First-principles data

Within HSE06, AlB2N3 [Cm, no. 8] is found to have a calculated band gap of 4.02 eV.

Cd4STe3 [Amm2, no. 38] was studied in MS-PBEl, where its formation energy equals -0.46 eV/atom.